{"compound": "Zn4RhIrSi2", "system": "film with its surfaces parallel to the (11-20) planes, about 8 Å thick, with Pt for the outermost Ir", "method": "HISS", "density of states within about 0.2 eV of the Fermi level [states/eV per atom]": 0.134}
{"compound": "(100) CuAgW surface", "space_group": "I4mm, tetragonal", "system": "10.9 Å film", "method": "r2SCAN", "density of states within about 0.2 eV of the Fermi level [states/eV per atom]": 0.596}
{"compound": "Mo2Ta5", "system": "film with its surfaces parallel to the (001) planes, about 14 Å thick ({310} on the underlying cubic axes), with Hf for the outermost Ta", "method": "HSE06", "density of states within about 0.2 eV of the Fermi level [states/eV per atom]": 0.821}
{"compound": "Mo5V5Nb2", "space_group": "C2/m, monoclinic", "method": "PBEsol", "density of states within about 0.4 eV of the Fermi level [states/eV per atom]": 0.914}